DFT results

## Co2FePd (space group P4/nmm)
DFT (PBEsol) results
mean atomic volume: 11.8 Å³ per atom